Computed values

Calculations on MnCoZn2 (P4/mmm) with DFT-PBEsol (remark: doubtful) yield a magnetocrystalline anisotropy (positive for an easy axis) of 0.001 meV/atom and a magnetocrystalline anisotropy per volume (positive for an easy axis) of 0.018 MJ/m³.
Calculations on CoPtNi (P-6m2, no. 187) with DFT-PBEsol (remark: doubtful) yield a magnetocrystalline anisotropy (positive for an easy axis) of -1.703 meV/atom and a magnetocrystalline anisotropy per volume (positive for an easy axis) of -22.36 MJ/m³.